First-principles data

| Compound | Space group | Method | Compression modulus [GPa] |
|---|---|---|---|
| AlFeEr | Amm2, #38 | r2SCAN | 88 |